Computed values

Task: estimate the r²SCAN+rVV10 result for melt-quenched amorphous GeSiSbTe (atomic ratio Ge:Si:Sb:Te = 24:16:15:45) (remark: a learned potential made the glass).
Answer: electronic dielectric constant 15.2 and static dielectric constant 21.9

Task: estimate the r²SCAN+rVV10 result for melt-quenched amorphous Hf$_{18.2}$Ta$_{11.1}$Ba$_{3.3}$O$_{67.4}$ (remark: a learned potential made the glass).
Answer: electronic dielectric constant 4.25 and static dielectric constant 19.4

Task: estimate the r²SCAN+rVV10 result for melt-quenched amorphous Zr$_{22.4}$Si$_{5.1}$Al$_{3.4}$Ti$_{3.1}$O$_{66.1}$ (remark: a learned potential made the glass).
Answer: electronic dielectric constant 4.13 and static dielectric constant 17.3

Q: What does r²SCAN+rVV10 give for melt-quenched amorphous Zr$_{13}$La$_{9.9}$Hf$_{6.5}$Nb$_{4.8}$O$_{65.8}$ (remark: a learned potential made the glass)?
A: The electronic dielectric constant is 4.53 and the static dielectric constant is 25.1.

Q: What does r²SCAN+rVV10 give for amorphous Ge38As19Se43 (remark: a learned potential made the glass)?
A: The electronic dielectric constant is 11.1 and the static dielectric constant is 16.9.

Q: What does r²SCAN+rVV10 give for melt-quenched amorphous Hf–Y–La–O–N (28.4 at.% Hf, 6.7 at.% Y, 2.2 at.% La, 47.6 at.% O and 15 at.% N) (remark: a learned potential made the glass)?
A: The electronic dielectric constant is 4.88 and the static dielectric constant is 21.8.

Task: estimate the r²SCAN+rVV10 result for melt-quenched amorphous AsSe (atomic ratio As:Se = 22:78) (remark: a learned potential made the glass).
Answer: electronic dielectric constant 7.78 and static dielectric constant 10.3

Task: estimate the r²SCAN+rVV10 result for amorphous As49Te40Se11 (remark: a learned potential made the glass).
Answer: electronic dielectric constant 14.4 and static dielectric constant 21.6

Task: estimate the r²SCAN+rVV10 result for melt-quenched amorphous BN:H (69 at.% B, 10 at.% N and 21 at.% H, mass density 1.824 g cm⁻³) (remark: a learned potential made the glass; the alloy has partly unmixed).
Answer: electronic dielectric constant 6.78 and static dielectric constant 9.04

Q: What does r²SCAN+rVV10 give for melt-quenched amorphous AsSbSe (atomic ratio As:Sb:Se = 13:34:53) (remark: a learned potential made the glass)?
A: The electronic dielectric constant is 11.2 and the static dielectric constant is 23.7.

Q: What does r²SCAN+rVV10 give for melt-quenched amorphous Ta$_{21.4}$Si$_{6.2}$Ti$_{2.1}$O$_{70.2}$ (remark: a learned potential made the glass)?
A: The electronic dielectric constant is 3.76 and the static dielectric constant is 13.7.

Task: estimate the r²SCAN+rVV10 result for melt-quenched amorphous Si–O–N (35.3 at.% Si, 53.1 at.% O and 11.7 at.% N) (remark: a learned potential made the glass).
Answer: electronic dielectric constant 2.47 and static dielectric constant 4.57

Task: estimate the r²SCAN+rVV10 result for melt-quenched amorphous GeSeS (atomic ratio Ge:Se:S = 43:40:17) (remark: a learned potential made the glass).
Answer: electronic dielectric constant 8.36 and static dielectric constant 15.4

Q: What does r²SCAN+rVV10 give for melt-quenched amorphous Nb$_{13.3}$Ta$_{9.7}$Hf$_{6.5}$O$_{70.5}$ (remark: a learned potential made the glass)?
A: The electronic dielectric constant is 4.23 and the static dielectric constant is 20.2.

Task: estimate the r²SCAN+rVV10 result for La2O3-BaO glass (molar ratio 49.3:50.7) (remark: a learned potential made the glass).
Answer: electronic dielectric constant 4.01 and static dielectric constant 23.7

Task: estimate the r²SCAN+rVV10 result for melt-quenched amorphous GeAsSe (atomic ratio Ge:As:Se = 15:35:50) (remark: a learned potential made the glass).
Answer: electronic dielectric constant 8.30 and static dielectric constant 11.3

Task: estimate the r²SCAN+rVV10 result for melt-quenched amorphous SiTeSe (atomic ratio Si:Te:Se = 31:5:64) (remark: a learned potential made the glass).
Answer: electronic dielectric constant 4.76 and static dielectric constant 6.19

Task: estimate the r²SCAN+rVV10 result for melt-quenched amorphous Bi$_{24.6}$Nb$_{7.2}$Ti$_{4.3}$O$_{63.8}$ (remark: a learned potential made the glass).
Answer: electronic dielectric constant 5.14 and static dielectric constant 32.1

Task: estimate the r²SCAN+rVV10 result for melt-quenched amorphous Zr$_{18}$Si$_{11.7}$Hf$_{3.7}$O$_{66.7}$ (remark: a learned potential made the glass).
Answer: electronic dielectric constant 3.79 and static dielectric constant 16.8

Task: estimate the r²SCAN+rVV10 result for melt-quenched amorphous Si$_{21.7}$Bi$_{13.9}$O$_{64.3}$ (remark: a learned potential made the glass).
Answer: electronic dielectric constant 3.16 and static dielectric constant 9.71

Q: What does r²SCAN+rVV10 give for melt-quenched amorphous Ga$_{30.1}$Mg$_{12.3}$O$_{57.5}$ (remark: a learned potential made the glass)?
A: The electronic dielectric constant is 3.34 and the static dielectric constant is 10.9.

Task: estimate the r²SCAN+rVV10 result for melt-quenched amorphous Zr–La–O–N (34.2 at.% Zr, 3.8 at.% La, 37.8 at.% O and 24.2 at.% N) (remark: a learned potential made the glass).
Answer: electronic dielectric constant 5.95 and static dielectric constant 29.9

Task: estimate the r²SCAN+rVV10 result for melt-quenched amorphous Ti$_{20.2}$Al$_{9.9}$Ta$_{4.1}$O$_{65.7}$ (remark: a learned potential made the glass).
Answer: electronic dielectric constant 4.52 and static dielectric constant 19.5

Q: What does r²SCAN+rVV10 give for amorphous In81Mg19 oxide (remark: a learned potential made the glass)?
A: The electronic dielectric constant is 4.32 and the static dielectric constant is 15.0.

Q: What does r²SCAN+rVV10 give for melt-quenched amorphous Si–Al–B–O–N (28.2 at.% Si, 5.1 at.% Al, 2.9 at.% B, 54.9 at.% O and 8.9 at.% N) (remark: a learned potential made the glass)?
A: The electronic dielectric constant is 2.42 and the static dielectric constant is 4.77.

Q: What does r²SCAN+rVV10 give for amorphous Zr66Sr18Al16 oxide (remark: a learned potential made the glass)?
A: The electronic dielectric constant is 4.06 and the static dielectric constant is 18.6.

Task: estimate the r²SCAN+rVV10 result for melt-quenched amorphous GeTeSe (atomic ratio Ge:Te:Se = 27:28:45) (remark: a learned potential made the glass).
Answer: electronic dielectric constant 8.34 and static dielectric constant 12.5

Task: estimate the r²SCAN+rVV10 result for melt-quenched amorphous Si–Al–O–N (21.1 at.% Si, 15.9 at.% Al, 56.7 at.% O and 6.3 at.% N) (remark: a learned potential made the glass).
Answer: electronic dielectric constant 2.61 and static dielectric constant 6.09

Q: What does r²SCAN+rVV10 give for amorphous Hf18Ti7Te75 oxide (remark: a learned potential made the glass)?
A: The electronic dielectric constant is 4.44 and the static dielectric constant is 21.1.

Task: estimate the r²SCAN+rVV10 result for melt-quenched amorphous SiTe (atomic ratio Si:Te = 48:52) (remark: a learned potential made the glass).
Answer: electronic dielectric constant 9.56 and static dielectric constant 12.1

Task: estimate the r²SCAN+rVV10 result for melt-quenched amorphous Si$_{28.8}$P$_{3.9}$O$_{67.3}$ (remark: a learned potential made the glass).
Answer: electronic dielectric constant 2.20 and static dielectric constant 4.01

Task: estimate the r²SCAN+rVV10 result for melt-quenched amorphous Nb$_{10.9}$Al$_{9.6}$Ti$_{6.6}$Ge$_{6}$O$_{66.9}$ (remark: a learned potential made the glass).
Answer: electronic dielectric constant 3.98 and static dielectric constant 14.7